First-principles data

Q: What does r²SCAN give for a neutral manganese-on-germanium antisite (MnGe) (10-fold site) in Mn$_{12}$Ge$_5$ [R32] (34-atom cell)?
A: The mean outward NN displacement Δr around the defect is 0.008 Å and the displacement d$_{max}$ of the most displaced host atom is 0.121 Å.

Q: What does r²SCAN give for a neutral cadmium-on-zinc antisite (CdZn) (site 3 of 6) in CdZn$_6$Se$_7$ [R3m] (42-atom cell)?
A: The mean outward NN displacement Δr around the defect is 0.155 Å and the displacement d$_{max}$ of the most displaced host atom is 0.218 Å.

Q: What does r²SCAN give for a neutral carbon-on-nitrogen antisite (CN) in Zr$_4$CuC$_2$N [R$\bar{3}$m] (32-atom cell)?
A: The mean outward NN displacement Δr around the defect is -0.017 Å and the displacement d$_{max}$ of the most displaced host atom is 0.040 Å.

Q: What does r²SCAN give for a neutral Fe vacancy (site 2 of 4) in Fe15Pd [Pm-3m] (32-atom cell)?
A: The mean outward NN displacement Δr around the defect is -0.101 Å and the displacement d$_{max}$ of the most displaced host atom is 0.101 Å.

Q: What does r²SCAN give for a neutral aluminum-on-manganese antisite (AlMn) in Mn$_2$AgAl$_3$ [P4/mmm] (24-atom cell)?
A: The mean outward NN displacement Δr around the defect is 0.040 Å and the displacement d$_{max}$ of the most displaced host atom is 0.074 Å.

Task: estimate the r²SCAN result for a neutral Co-on-Si antisite (3-fold site) in Co2Hf3Si4 [C2/m] (27-atom cell).
Answer: mean outward NN displacement Δr around the defect 0.005 Å and displacement d$_{max}$ of the most displaced host atom 0.082 Å

Q: What does r²SCAN give for a neutral W vacancy in MnWO4 [P2/c] (24-atom cell)?
A: The mean outward NN displacement Δr around the defect is 0.297 Å and the displacement d$_{max}$ of the most displaced host atom is 0.391 Å.

Q: What does r²SCAN give for a neutral nitrogen-site vacancy (VN) (next to 3 Mo and 3 W) in TaW$_4$MoN$_6$ [P$\bar{6}$m2] (48-atom cell)?
A: The mean outward NN displacement Δr around the defect is -0.040 Å and the displacement d$_{max}$ of the most displaced host atom is 0.138 Å.

Task: estimate the r²SCAN result for a neutral zinc-on-magnesium antisite (ZnMg) in MgZnSiO$_4$ [Pmc2$_1$] (28-atom cell).
Answer: mean outward NN displacement Δr around the defect 0.024 Å and displacement d$_{max}$ of the most displaced host atom 0.065 Å

Q: What does r²SCAN give for a neutral ruthenium-on-iridium antisite (RuIr) (site 2 of 2) in Sc$_4$RuIr$_3$ [I4/mmm] (32-atom cell)?
A: The mean outward NN displacement Δr around the defect is -0.018 Å and the displacement d$_{max}$ of the most displaced host atom is 0.018 Å.

Task: estimate the r²SCAN result for a neutral Ti vacancy (next to 8 Mo and 6 Ti) in TiMo [Pmmn] (32-atom cell).
Answer: mean outward NN displacement Δr around the defect -0.006 Å and displacement d$_{max}$ of the most displaced host atom 0.097 Å

Q: What does r²SCAN give for a neutral titanium-site vacancy (VTi) in TiAl$_2$ [P6$_3$/mmc] (36-atom cell)?
A: The mean outward NN displacement Δr around the defect is 0.028 Å and the displacement d$_{max}$ of the most displaced host atom is 0.052 Å.

Q: What does HSE give for a neutral niobium-site vacancy (VNb) in Na$_3$NbS$_2$Se$_2$ [Fmm2] (32-atom cell)?
A: The mean outward NN displacement Δr around the defect is -0.542 Å and the displacement d$_{max}$ of the most displaced host atom is 2.132 Å.

Q: What does r²SCAN give for a neutral Sn vacancy (site 2 of 2) in MgCd2Sn2Se5 [Cm] (30-atom cell)?
A: The mean outward NN displacement Δr around the defect is 0.086 Å and the displacement d$_{max}$ of the most displaced host atom is 0.165 Å.

Q: What does r2SCAN+D3(BJ) give for a neutral vacancy on the Hf sublattice in trigonal HfTaS₂Te₂ [P3m1, No. 156] (supercell size: 24 atoms) (remark: doubtful: the result may have an error that comes from the set-up or the analysis)?
A: The mean outward NN displacement Δr around the defect is -0.029 Å.

Task: estimate the r²SCAN result for a neutral magnesium-on-gold antisite (MgAu) in BaMgAuZn [R3m] (32-atom cell).
Answer: mean outward NN displacement Δr around the defect 0.036 Å and displacement d$_{max}$ of the most displaced host atom 0.132 Å

Q: What does r²SCAN give for a neutral titanium-on-zirconium antisite (TiZr) (site 2 of 2) in Zr$_2$Ti$_2$CrN$_5$ [R3m] (40-atom cell)?
A: The mean outward NN displacement Δr around the defect is -0.061 Å and the displacement d$_{max}$ of the most displaced host atom is 0.069 Å.

Task: estimate the r²SCAN result for a neutral antimony-site vacancy (VSb) (7-fold site) in Ba$_7$Sb$_4$O [C2/m] (36-atom cell).
Answer: mean outward NN displacement Δr around the defect 0.054 Å and displacement d$_{max}$ of the most displaced host atom 0.272 Å

Task: estimate the r²SCAN result for a neutral iridium-site vacancy (VIr) in Y$_2$Ir$_3$Zn [R$\bar{3}$m] (24-atom cell).
Answer: mean outward NN displacement Δr around the defect 0.003 Å and displacement d$_{max}$ of the most displaced host atom 0.066 Å

Task: estimate the r²SCAN result for a neutral cesium-on-silver antisite (CsAg) in Cs$_2$AgAs [Cmcm] (32-atom cell).
Answer: mean outward NN displacement Δr around the defect 0.365 Å and displacement d$_{max}$ of the most displaced host atom 0.439 Å

Task: estimate the r²SCAN result for a neutral vanadium-site vacancy ($\mathrm{v_{V}}$) in Hf$_3$VCN$_3$ [Amm2] (32-atom cell).
Answer: mean outward NN displacement Δr around the defect 0.087 Å and displacement d$_{max}$ of the most displaced host atom 0.114 Å

Task: estimate the r²SCAN result for a neutral phosphorus-on-arsenic antisite (PAs) in B$_6$P$_2$AsSb$_3$ [P3m1] (48-atom cell).
Answer: mean outward NN displacement Δr around the defect -0.074 Å and displacement d$_{max}$ of the most displaced host atom 0.087 Å

Q: What does r²SCAN give for a neutral molybdenum-on-titanium antisite (MoTi) (10-fold site) in Ti$_3$WMo$_2$B$_4$ [Amm2] (30-atom cell)?
A: The mean outward NN displacement Δr around the defect is 0.001 Å and the displacement d$_{max}$ of the most displaced host atom is 0.025 Å.

Q: What does r²SCAN give for a neutral chromium-site vacancy (VCr) in CrHfCN [Cm] (32-atom cell)?
A: The mean outward NN displacement Δr around the defect is 0.098 Å and the displacement d$_{max}$ of the most displaced host atom is 0.169 Å.

Q: What does r²SCAN give for a neutral nitrogen-site vacancy (VN) (site 2 of 2) in Zr$_5$C$_2$N$_3$ [I4/mmm] (50-atom cell)?
A: The mean outward NN displacement Δr around the defect is 0.079 Å and the displacement d$_{max}$ of the most displaced host atom is 0.098 Å.

Task: estimate the r²SCAN result for a neutral nickel-site vacancy (VNi) (4-fold site) in TiCoNi$_2$Si$_2$ [P2$_1$/m] (24-atom cell).
Answer: mean outward NN displacement Δr around the defect -0.092 Å and displacement d$_{max}$ of the most displaced host atom 0.183 Å

Q: What does r2SCAN+D3(BJ) give for a neutral antimony-on-tellurium antisite (SbTe) (site 3 of 8) in Bi$_2$Sb$_4$SeTe$_8$ [P3m1] (45-atom cell)?
A: The mean outward NN displacement Δr around the defect is -0.076 Å and the displacement d$_{max}$ of the most displaced host atom is 0.103 Å.

Q: What does GGA-PBEsol give for a neutral Mn-on-Ga antisite in WMn2Ga [Fm-3m] (32-atom cell)?
A: The mean outward NN displacement Δr around the defect is -0.057 Å and the displacement d$_{max}$ of the most displaced host atom is 0.057 Å.

Task: estimate the r²SCAN result for a neutral molybdenum-site vacancy (VMo) in Nb$_3$MoN$_4$ [P$\bar{6}$m2] (32-atom cell).
Answer: mean outward NN displacement Δr around the defect 0.077 Å and displacement d$_{max}$ of the most displaced host atom 0.083 Å

Q: What does r²SCAN give for a neutral rhodium-on-zinc antisite (RhZn) in BaRh$_2$Zn [R3m] (32-atom cell)?
A: The mean outward NN displacement Δr around the defect is 0.033 Å and the displacement d$_{max}$ of the most displaced host atom is 0.105 Å.

Task: estimate the GGA-PBEsol result for a neutral Hf vacancy in HfNbMnCo [F-43m] (32-atom cell).
Answer: mean outward NN displacement Δr around the defect -0.015 Å and displacement d$_{max}$ of the most displaced host atom 0.104 Å

Q: What does GGA-PBEsol give for a neutral antimony-site vacancy (VSb) (site 1 of 5) in ordered Ga$_{0.8}$Al$_{0.2}$Sb [Cm] (30-atom cell)?
A: The mean outward NN displacement Δr around the defect is -0.513 Å and the displacement d$_{max}$ of the most displaced host atom is 0.790 Å.